First-principles data

[mBEEF] Ag3 Se4 Te1 (Pmn21, orthorhombic) (remark: doubtful: it includes the strain energy of another functional's geometry): formation energy = 0.01 eV/atom